Within r²SCAN on r²SCAN+rVV10 geometries, a C atom (bonded to 3 F and C; one of 2 alike) of intact adsorbed hexafluoroacetylacetone (enol) on bare, unpassivated (1̄11) surface of the monoclinic polymorph of ZrO₂ (at a coverage of 0.75/nm²) (remark: at best metastable, as a reacted form is lower) is found to have a Bader charge of C (ground state) of 1.86 e, a Bader charge of C (with the core hole, counting its charge) of 0.92 e, an adsorbate's gain of Bader electrons with the core hole (which overstates the charge transfer) of 0.20 and a range of the initial-state C 1s shifts over the like atoms (highest less lowest) of 0.25 eV.
The etch step (*Si)SiF3 + HCl(g) → *SiH + SiClF3(g) (HCl breaking the last Si-Si back bond) on Si(111) surface with each topmost Si atom bonded to one H atom (simulation cell of 1.15 nm²) was studied in rev-vdW-DF2//r²SCAN+rVV10 (remark: r2SCAN+rVV10 missed its lab check on barriers), where its activation barrier (from the adsorbed state) equals 1.57 eV, its transition-state energy (relative to the separated reactants) equals 1.39 eV, its reverse barrier (from the adsorbed products) equals 2.12 eV and its overall barrier (largest rise from any state to a later one, desorption included) equals 1.57 eV.